{"formula": "reaction Ru(cymene)* → Ru(cyclo[C(C(CH3)2)CHCHC(CH3)CHCH])* + H* on Ru(10-11)", "case": "cymene: p-cymene", "xc": "optB88-vdW//rev-vdW-DF2", "remark": "this method puts whole depositions too far uphill", "reaction energy for separately adsorbed reactants and products [eV]": -0.47}
{"formula": "bare Mo(110) slab", "case": "reaction Ru(C6H6)(chd) → C12H13Ru* + H* (by C-H scission; Ru(C6H6)(chd) = (benzene)(1,3-cyclohexadiene)ruthenium), 1.12 nm² of surface per supercell", "xc": "optB88-vdW//r²SCAN+rVV10", "remark": "not checked against measurements", "ΔE, separated reactants → adsorbed products, annealed surface [eV]": -4.45}
{"formula": "OH-terminated amorphous SiO2 (4.1 OH nm⁻²)", "case": "reaction O-[C2H6ClSi]* + Hf(NMe2)4 → O-Hf(NMe2)3* + [C2H6ClSi]NMe2 (Hf(NMe2)4 = tetrakis(dimethylamido)hafnium) at a full inhibitor layer of dichlorodimethylsilane (bound by SiMe2Cl2 + H* → SiC2H6Cl* + HCl; 2.8 per nm²), less one molecule per cell,, 1.45 nm² of surface per supercell", "xc": "HSE06-D3(BJ)//r²SCAN+rVV10", "remark": "not checked against measurements; one patch of a glass that a learned potential made; the slab has a lower form", "ΔE_rxn (separated reactants → adsorbed products) [eV]": -0.53, "reaction energy from the separated reactants to the separated products [eV]": -0.77}
{"formula": "reaction Ti(N(CH3)2)(NH2)(Cp)* → Ti(N(CH3)2)Cp(NH)* + H* on N/Ti-terminated TiN(100)", "xc": "RPBE//rev-vdW-DF2", "remark": "this method puts whole depositions too far uphill", "reaction energy for separately adsorbed reactants and products [eV]": 0.26}
{"formula": "bare Cu(111) slab", "case": "reaction Ru(chd)(CO)3 → RuC8H7O2* + H* + CO* (in which further bonds part too; Ru(chd)(CO)3 = tricarbonyl(1,3-cyclohexadiene)ruthenium), 0.88 nm² of surface per supercell", "xc": "optB88-vdW//r²SCAN+rVV10", "remark": "not checked against measurements; other bonds change too", "ΔE_rxn (separated reactants → adsorbed products) [eV]": -0.66}
{"formula": "Si(100)-2×1:H, with a single H on every dimer atom", "case": "reaction Ru(chd)(CO)3 → Ru(chd)(CO)2* + CO (Ru(chd)(CO)3 = tricarbonyl(1,3-cyclohexadiene)ruthenium), 1.18 nm² of surface per supercell", "xc": "rev-vdW-DF2//r²SCAN+rVV10", "remark": "not checked against measurements", "ΔE_rxn (separated reactants → adsorbed products) [eV]": 0.36, "reaction energy from the separated reactants to the separated products [eV]": 0.51, "by-product desorption energy [eV]": 0.15}
{"formula": "step in which adsorbed Al(CH3)2Cl and adsorbed TiCl4 react to give adsorbed Al(CH3)2Cl2 and adsorbed TiCl3 on Al-terminated Al3Ti(110)", "xc": "optB88-vdW//rev-vdW-DF2", "remark": "this method puts whole depositions too far uphill; an adsorbate has partly split", "reaction energy for separately adsorbed reactants and products [eV]": 0.15}
{"formula": "CHCHCH* → C2H2* + CH* on Ni/Si-terminated NiSi(111) with 13.0 Si/nm² preadsorbed", "case": "slab area 1.16 × 10⁻¹⁴ cm² per cell", "xc": "optB88-vdW//rev-vdW-DF2", "remark": "not checked against measurements", "reaction energy for separately adsorbed reactants and products [eV]": 0.28}
{"formula": "elementary step CCHCCHC* + * → CCHC* + CHC* on Co(0001)", "xc": "optB88-vdW//rev-vdW-DF2", "remark": "not checked against measurements", "reaction energy for separately adsorbed reactants and products [eV]": 0.35}
{"formula": "HCHO* → HCO* + H* on Ir(111) at a MeCp precoverage of 1.9 nm⁻²", "case": "slab area 1.61 × 10⁻¹⁴ cm² per cell", "xc": "RPBE//rev-vdW-DF2", "remark": "not checked against measurements", "reaction energy for separately adsorbed reactants and products [eV]": -0.57}